{"compound": "cesium cobalt sulfide Cs₃CoS₃", "space_group": "P6₃/m, hexagonal", "method": "r2SCAN meta-GGA", "E(lowest non-FM order) − E(FM) [meV per magnetic atom]": -2}
{"compound": "manganese vanadium oxide Mn₂VO₄", "space_group": "C2/m, monoclinic", "method": "r2SCAN meta-GGA", "E(lowest non-FM order) − E(FM) [meV per magnetic atom]": -33}
{"compound": "SrMn(PO4)2", "space_group": "C2/c", "method": "r²SCAN+U", "remark": "the magnetic order is undecided", "E(lowest non-FM order) − E(FM) [meV per magnetic atom]": -1}
{"compound": "vanadium fluoride V₅F₁₂", "space_group": "P312, trigonal", "method": "r²SCAN+U", "E(lowest non-FM order) − E(FM) [meV per magnetic atom]": -35.7}
{"compound": "Li3Mn2GeAs", "space_group": "P4mm", "method": "r2SCAN meta-GGA", "E(lowest non-FM order) − E(FM) [meV per magnetic atom]": -334}
{"compound": "Li₂MoNF₅", "space_group": "P-1, triclinic", "method": "r2SCAN meta-GGA", "E(lowest non-FM order) − E(FM) [meV per magnetic atom]": -62}
{"compound": "LiNiPd2", "space_group": "Cmmm", "method": "r2SCAN meta-GGA", "E(lowest non-FM order) − E(FM) [meV per magnetic atom]": 33}
{"compound": "hexagonal MnFeP", "space_group": "P-62m, hexagonal", "method": "r2SCAN meta-GGA", "E(lowest non-FM order) − E(FM) [meV per magnetic atom]": 87.8}